DFT results

DFT-LDA predicts that Ga5N3Sb2 [R3m] has a calculated energy band gap of 0.0 eV.

DFT-LDA gives HfPt2Se3Te3 [P31m] a calculated energy band gap of 0.3 eV.

DD-r²SCANH predicts that Ca3In2O6 [I4/mmm] has a calculated energy band gap of 3.5 eV.

HSE06 hybrid DFT predicts that Pb5SnS3Te3 [P3m1] (+2.4% uniaxial strain along [0001]) has a calculated energy band gap of 0.7 eV.

vdW-DF-cx predicts that CsK2I3 [P-3m1] has a calculated energy band gap of 4.1 eV.

mTASK predicts that C8H20AsLiO4 [C2/c] (at 6 GPa) has a calculated energy band gap of 1.8 eV.

r²SCAN+SOC predicts that BaRh3Zn2 [P6/mmm] (-1.2% biaxial strain in the (0001) plane) has a calculated energy band gap of 0.0 eV.

PBE0 gives BeCN2 [I-42d] (-0.75% biaxial strain in the (001) plane) a calculated energy band gap of 6.6 eV.

DFT (PBEsol) gives SrMoCO2 [P4/mmm] a calculated energy band gap of 0.0 eV.

PBEsol+DMFT predicts that Cr3Co4Sn2 [P-3m1] (remark: not the ground state) has a calculated energy band gap of 0.0 eV.

r²SCAN+D4 predicts that BaAlAsPO8 [P3m1] has a calculated energy band gap of 0.0 eV.

DD-r²SCANH gives Mg3Hg2Se5 [I-4m2] a calculated energy band gap of 1.6 eV.

HISS gives C12H7NO3 [P-1] a calculated energy band gap of 3.2 eV.

HSE06+D3(BJ) predicts that Sb8SeS5 [C2/m] (on the lattice of Bi8SeS5) has a calculated energy band gap of 0.0 eV.

HSE06 hybrid DFT predicts that rock salt YN [Fm-3m] (-1% biaxial strain in the (111) plane) has a calculated energy band gap of 1.0 eV. Experimentally, unstrained YN (Fm-3m) has a band gap of 1.5 eV.

HSE06 hybrid DFT predicts that SrCa3SiGe [Pm] has a calculated energy band gap of 0.8 eV.

evGW0@r²SCAN gives ZnHgSSe [P3m1] (-1.5% biaxial strain in the (10-10) plane) a calculated energy band gap of 1.2 eV.

r²SCAN+rVV10 predicts that LaAu2GaO4 [C2/m] has a calculated energy band gap of 1.3 eV.

HSE06 hybrid DFT predicts that Cu2In3Si2 [C2/m] (remark: doubtful: it relaxed to a cell whose proportions differ from the given one's by over 8%) has a calculated energy band gap of 0.0 eV.

HSE06 hybrid DFT predicts that SrCu2O3 [Cmmm] (+2.4% shear strain between [001] and [010]) has a calculated energy band gap of 0.0 eV.

HSE06@PBE predicts that CaBrCl [Cmmm] has a calculated energy band gap of 6.3 eV.

HSE06 hybrid DFT gives ReSnTeS2Se [Cm] (+1.5% biaxial strain in the (010) plane) a calculated energy band gap of 0.0 eV.

HSE06@PBE predicts that Ge2STe [R3m] (-0.75% biaxial strain in the (0001) plane) has a calculated energy band gap of 0.5 eV.

DFT-LDA gives SiGe [P4322] a calculated energy band gap of 0.3 eV. In experiments on Si0.5Ge0.5 (alloy, amorphous), the optical gap is 1.45 eV (film, hydrogenated a-Si,Ge:H, about 50 at.% Ge, glow discharge, Tauc plot).